{"formula": "MoWS₃Se", "sg": "P3m1", "case": "at 4 GPa", "xc": "r²SCAN+D3(BJ)", "ΔV/V [%]": -6.148}
{"formula": "CdZnCuMgSe₄", "sg": "I4̄", "case": "at 2 GPa", "xc": "r2SCAN", "ΔV/V [%]": -3.166}
{"formula": "B₃As₂Sb", "sg": "I4̄m2", "case": "at 2.5 GPa", "xc": "r2SCAN", "ΔV/V [%]": -1.882}
{"formula": "CsK2Cu3As2", "sg": "R-3m", "case": "at 8 GPa", "xc": "r2SCAN", "ΔV/V [%]": -17.17}
{"formula": "Mg₂STe", "sg": "I4̄2d", "case": "at 1 GPa", "xc": "r2SCAN", "ΔV/V [%]": -1.978}
{"formula": "Al2NP", "sg": "R3m", "case": "at 10 GPa", "xc": "r2SCAN", "ΔV/V [%]": -6.884}
{"formula": "Zr3S4Te2", "sg": "P-3m1", "case": "at 6 GPa", "xc": "r²SCAN+rVV10", "ΔV/V [%]": -11.86}
{"formula": "GeSiC₂", "sg": "P6̄m2", "case": "at 1.5 GPa", "xc": "r²SCAN+D3(BJ)", "ΔV/V [%]": -4.519}
{"formula": "AlAg₅", "sg": "P4/mmm", "case": "at 3 GPa", "xc": "r2SCAN", "ΔV/V [%]": -2.615}
{"formula": "Hf2GaN", "sg": "R3m", "case": "at 7.5 GPa", "xc": "r2SCAN", "ΔV/V [%]": -4.033}
{"formula": "AuV", "sg": "P4/nmm", "case": "at 16 GPa", "xc": "r2SCAN", "ΔV/V [%]": -7.207}
{"formula": "Cd₅ZnNi₄Pd₂", "sg": "I4/mmm", "case": "at 6 GPa", "xc": "r2SCAN", "ΔV/V [%]": -3.961}
{"formula": "Be₂SSe", "sg": "P4̄m2", "case": "at 2 GPa", "xc": "r2SCAN", "ΔV/V [%]": -2.152}
{"formula": "Ag₂CaBaTe₂F₂", "sg": "P4mm", "case": "at 1 GPa", "xc": "r2SCAN", "ΔV/V [%]": -1.875}
{"formula": "TiSn₂S₃Se₃", "sg": "P3m1", "case": "at 2 GPa", "xc": "r²SCAN+rVV10", "ΔV/V [%]": -5.417}
{"formula": "GeF4", "sg": "I-43m", "case": "at 2 GPa", "xc": "HSE06+D3", "remark": "doubtful: two programs disagree under rVV10", "ΔV/V [%]": -13.85}
{"formula": "In2NP", "sg": "P3m1", "case": "at 1.5 GPa", "xc": "r2SCAN", "ΔV/V [%]": -1.620}
{"formula": "MoV₂TaO₆", "sg": "R3", "case": "at 5 GPa", "xc": "r2SCAN", "remark": "doubtful", "ΔV/V [%]": -2.512}
{"formula": "BiSeO", "sg": "I4/mmm", "case": "at 4 GPa", "xc": "HSE06", "ΔV/V [%]": -4.524}
{"formula": "Ba2BiTaO6", "sg": "R-3", "case": "at 15 GPa", "xc": "r2SCAN", "ΔV/V [%]": -8.693}
{"formula": "Ca₃BaSe₄", "sg": "P4/mmm", "case": "at 6 GPa", "xc": "r2SCAN", "ΔV/V [%]": -9.797}
{"formula": "AlGa₃B₃N₇", "sg": "R3m", "case": "at 4 GPa", "xc": "r2SCAN", "ΔV/V [%]": -1.610}
{"formula": "beta-BeO", "case": "at 10 GPa", "xc": "r2SCAN", "ΔV/V [%]": -4.350}
{"formula": "NbRuNiAl", "sg": "I-4m2", "case": "at 6 GPa", "xc": "r2SCAN", "ΔV/V [%]": -2.614}